a constant relaxation time in r2SCAN with spin-orbit coupling predicts that Bi2Cd2LiRb in P-3m1 (temperature: 600) has an undoped Seebeck coefficient at 600 K of -19 μV K⁻¹.
a constant relaxation time in r2SCAN with spin-orbit coupling predicts that As2Te2S in R-3m (temperature: 600) has an undoped Seebeck coefficient at 600 K of -60 μV K⁻¹.
Boltzmann transport at a constant relaxation time (r2SCAN's bands fitted to HSE06's, with spin-orbit coupling) predicts that Bi2ICl in C2/m (temperature: 600, bands: hse06) has an undoped Seebeck coefficient at 600 K of -11 μV K⁻¹.
Boltzmann transport at a constant relaxation time (r2SCAN's bands fitted to HSE06's, with spin-orbit coupling) predicts that ScCuTe2 in P3m1 (temperature: 600, bands: hse06) has an undoped Seebeck coefficient at 600 K of 165 μV K⁻¹.
Boltzmann transport at a constant relaxation time (r2SCAN's bands fitted to HSE06's, with spin-orbit coupling) predicts that PbTe in P63/mmc (temperature: 600, bands: hse06) has an undoped Seebeck coefficient at 600 K of -95 μV K⁻¹.
Boltzmann transport at a constant relaxation time (r2SCAN's bands fitted to HSE06's, with spin-orbit coupling) gives Ti3Se2S4 in C2/m (temperature: 600, bands: hse06) an undoped Seebeck coefficient at 600 K of 154 μV K⁻¹.
a constant relaxation time in r2SCAN predicts that NiHfS2 in P63mc (temperature: 600) has an undoped Seebeck coefficient at 600 K of 282 μV K⁻¹.